Calculated properties

Formula; Symmetry; Case; Method; Cell volume per atom [Å³/atom]
CdCO; I212121; ε_biax = +2% in the (001) plane; PBE; 18
ordered ZnS0.5Se0.5; P3m1; -; PBEsol; 21